First-principles data

The reaction Ru(chd)(CO)3 → C9H7O3Ru* + H* (by C-H scission; Ru(chd)(CO)3 = tricarbonyl(1,3-cyclohexadiene)ruthenium) at a full inhibitor layer of 3-hexyne (bound by hexyne → C6H9* + ½ H2; 3.2 per nm²) on pristine Ru(0001) (lateral cell area: 1.57 nm²) was studied in r²SCAN+rVV10 (remark: not checked against measurements; an unconfirmed saddle; the inhibitors move aside, over an unknown barrier), where its apparent activation energy relative to the separated reactants equals 1.44 eV, its E_TS − E_IS, with the adsorbed state as initial state (IS) equals 1.97 eV and its transition-state destabilization by the inhibitor (positive if raised), inhibited minus uninhibited surface at their respective best sites equals 4.42 eV.

The reaction [CH3S]* + MoCl5 → Cl* + [CH3S]MoCl4* at a full inhibitor layer of methanethiol (bound by MeSH → CH3S* + ½ H2; 6.2 per nm²), less one molecule per cell, on bare TiN(100) (1.78 nm² cell) was studied in r²SCAN+rVV10 (remark: not checked against measurements; from a constrained structure, not a true saddle; the top may be a constrained point on the way into the layer), where its apparent activation energy relative to the separated reactants equals -1.38 eV.

Within rev-vdW-DF2 on r²SCAN+rVV10 geometries, the reaction Si-O + NH3 → Si-NH2 + H-O of one molecule with one Si-O bond in amorphous SiO2 structure of typical density obtained via bond-switching moves (representative scissile bond of 1.61 Å, attacked Si center 4-fold coordinated by O, departing O 2-fold by Si with a bond angle of 146°) (remark: barely checked against measurements; the glass is a bond-switching model; probably about 0.2 eV too low, to judge by coupled cluster on molecules) is found to have an E(TS) − E(free molecule) − E(empty glass) of 1.83 eV.

Within optB88-vdW//r²SCAN+rVV10, the reaction [C6H6N]* + MoOCl4 → Cl* + [C6H6N]MoOCl3 at a full inhibitor layer of aniline (bound by aniline + OH* → C6H6N* + H2O; 4.5 per nm²) on amorphous Al2O3 film surface with an areal OH density of 7.2/nm² (lateral cell area: 1.11 nm²) (remark: not checked against measurements; a higher saddle may lie on the way; from a constrained structure, not a true saddle; one patch of a glass that a learned potential made; the constraint may raise the top; the slab has a lower form) is found to have an apparent activation energy relative to the separated reactants of 2.81 eV.

Within r²SCAN+rVV10, the reaction O-H* + Ru(tmm)(CO)3 → O-Ru(CO)3(tmm·H)* (Ru(tmm)(CO)3 = tricarbonyl(trimethylenemethane)ruthenium) at a full inhibitor layer of ethanol (bound by EtOH + OH* → C2H5O* + H2O; 4.1 per nm²), less one molecule per cell, on amorphous TiO2 film surface with an areal OH density of 4.1/nm² (lateral cell area: 1.46 nm²) (remark: not checked against measurements; one patch of a glass that a learned potential made) is found to have an apparent activation energy relative to the separated reactants of 0.84 eV, an E_TS − E_IS, with the adsorbed state as initial state (IS) of 1.47 eV, a transition-state destabilization by the inhibitor (positive if raised), inhibited minus uninhibited surface at their respective best sites of 0.55 eV and an energy of the adsorbed products relative to the separated reactants of -0.43 eV.

Within rev-vdW-DF2//r²SCAN+rVV10, the reaction RuO4 → RuO4* (between the inhibitors) at a full inhibitor layer of aniline (bound by aniline → C6H6N* + ½ H2; 5.4 per nm²), less one molecule per cell, on pristine Cu(111) (lateral cell area: 1.48 nm²) (remark: not checked against measurements; the top may be a constrained point on the way into the layer) is found to have an apparent activation energy relative to the separated reactants of 0.56 eV.

Within rev-vdW-DF2//r²SCAN+rVV10, the reaction Hf(NMe2)4 → Hf(NMe2)3* + NMe2* (Hf(NMe2)4 = tetrakis(dimethylamido)hafnium) at a full inhibitor layer of bis(dimethylamino)dimethylsilane (bound by SiMe2(NMe2)2 + H* → SiC4H12N* + C2H7N; 1.4 per nm²) on Cu2O(100) with 5.6 bridging OH per nm² (a model of copper's native oxide) (1.43 nm² cell) (remark: not checked against measurements; from a constrained structure, not a true saddle) is found to have an apparent activation energy relative to the separated reactants of 1.31 eV and an E_TS − E_IS, with the adsorbed state as initial state (IS) of 2.05 eV.

Within PBE0-D3(BJ) on r²SCAN+rVV10 geometries, the reaction Si-O + HBr → Si-Br + H-O of one molecule with one Si-O bond in porous organosilicate glass (SiCOH) with two methyl groups to three Si (modelled as Si27C18O45H54) (at one 1.64 Å bond picked for a low transition state, with the attacked Si bonded to 3 O and 1 C, and the leaving O to 2 Si at an angle of 128° to the bond) (remark: barely checked against measurements; the glass is a bond-switching model; probably about 0.2 eV too low, to judge by coupled cluster on molecules) is found to have an E(TS) − E(free molecule) − E(empty glass) of 0.77 eV and a barrier height from the molecule's lowest-energy configuration adjacent to the bond of 1.13 eV.

The reaction [C5H7O2]* + RuCpEt(CO)2 → [C5H7O2]Ru(C5H5)Et(CO)* + CO (RuCpEt(CO)2 = dicarbonyl(cyclopentadienyl)(ethyl)ruthenium) at a full inhibitor layer of acetylacetone (enol) (bound by Hacac + NH2* → C5H7O2* + NH3; 3.4 per nm²), less one molecule per cell, on amorphous Si3N4 with surface densities of 4.3 NH2 and 4.3 NH per nm² (lateral cell area: 1.16 nm²) was studied in ωB97M-V//r²SCAN+rVV10 (remark: not checked against measurements; an unconfirmed saddle; its edge-sharing tetrahedra may be unusually reactive; one patch of a glass that a learned potential made; the slab has a lower form), where its apparent activation energy relative to the separated reactants equals 1.37 eV and its E_TS − E_IS, with the adsorbed state as initial state (IS) equals 2.30 eV.

Within r²SCAN on r²SCAN+rVV10 geometries, the reaction Si-H + HF → Si-F + H2 of one molecule with one Si-H bond in a-Si:H with 10 at.% H (H12Si108 model) (for a typical Si–H bond of 1.5 Å, d(Si–H) = 1.50 Å and d(Si–Si) = 2.35, 2.36, 2.36 Å at the attacked Si, departing H coordinated to 1 Si) (remark: barely checked against measurements; a learned potential made the glass; some cells of the glass have a lower form; probably about 0.2 eV too low, to judge by coupled cluster on molecules) is found to have an E(TS) − E(free molecule) − E(empty glass) of 1.49 eV.

The reaction Mo(MeCp)(CO)2(NO) → Mo(MeCp)(CO)(NO)* + CO* (Mo(MeCp)(CO)2(NO) = dicarbonyl(methylcyclopentadienyl)(nitrosyl)molybdenum) at a full inhibitor layer of butanethiol (bound by BuSH → C4H9* + S* + ½ H2; 2.7 per nm²) on pristine W(110) (lateral cell area: 1.48 nm²) was studied in r²SCAN+rVV10 (remark: not checked against measurements; the inhibitors move aside, over an unknown barrier; the top may be a constrained point on the way into the layer), where its apparent activation energy relative to the separated reactants equals 0.21 eV and its transition-state destabilization by the inhibitor (positive if raised), inhibited minus uninhibited surface at their respective best sites equals 6.82 eV.

The reaction MoO2Cl2 → MoOCl2* + O* at a full inhibitor layer of trichloro(propyl)silane (bound by Si(nPr)Cl3 → SiC3H7* + 3 Cl*; 2.0 per nm²) on pristine Mo(110) (lateral cell area: 1.54 nm²) was studied in optB88-vdW//r²SCAN+rVV10 (remark: not checked against measurements; its electronic state is in doubt; the inhibitors move aside, over an unknown barrier), where its apparent activation energy relative to the separated reactants equals -1.23 eV and its transition-state destabilization by the inhibitor (positive if raised), inhibited minus uninhibited surface at their respective best sites equals 3.40 eV.

Within r²SCAN+rVV10, the reaction Si-H* + Hf(MeCp)2Me2 → Si-Hf(MeCp)2Me* + CH4 (Hf(MeCp)2Me2 = dimethylbis(methylcyclopentadienyl)hafnium) on 2×1-reconstructed Si(100) with both atoms of each dimer terminated by one H apiece (lateral cell area: 1.18 nm²) (remark: this method missed its lab check on barriers) is found to have an apparent activation energy relative to the separated reactants of 0.45 eV.

The reaction O-H* + Hf(NMe2)4 → O-Hf(NMe2)3* + HNMe2 (Hf(NMe2)4 = tetrakis(dimethylamido)hafnium) at a full inhibitor layer of aniline (bound by aniline + OH* → C6H6N* + H2O; 2.7 per nm²) on amorphous MoO3 with 4.1 OH/nm² (model of the native oxide on Mo) (lateral cell area: 1.46 nm²) was studied in optB88-vdW//r²SCAN+rVV10 (remark: not checked against measurements; a structure isn't fully relaxed; from a constrained structure, not a true saddle; its electronic state is in doubt; one patch of a glass that a learned potential made), where its apparent activation energy relative to the separated reactants equals -0.84 eV and its E_TS − E_IS, with the adsorbed state as initial state (IS) equals 1.19 eV.

The reaction [C5H13O2Si]* + Ru(tmm)(CO)3 → [C5H13O2Si]Ru(tmm)(CO)2* + CO (Ru(tmm)(CO)3 = tricarbonyl(trimethylenemethane)ruthenium) at a full inhibitor layer of trimethoxy(propyl)silane (bound by Si(nPr)(OMe)3 + H* → SiC5H13O2* + CH4O; 2.3 per nm²) on hydroxylated m-ZrO2(-111) with 4.5 bridging OH/nm² (lateral cell area: 1.33 nm²) was studied in r²SCAN+rVV10 (remark: not checked against measurements; from a constrained structure, not a true saddle), where its apparent activation energy relative to the separated reactants equals 4.02 eV and its E_TS − E_IS, with the adsorbed state as initial state (IS) equals 4.55 eV.

The reaction Si-F + HCl → Si-Cl + HF of one molecule with one Si-F bond in fluorinated silicate glass (SiOF) containing 7 at.% F (Si36F8O68 cell) (lowest among the bonds of this kind examined) was studied in r²SCAN on r²SCAN+rVV10 geometries (remark: barely checked against measurements; the glass is a bond-switching model; probably about 0.2 eV too low, to judge by coupled cluster on molecules), where its E(TS) − E(free molecule) − E(empty glass) equals 1.67 eV.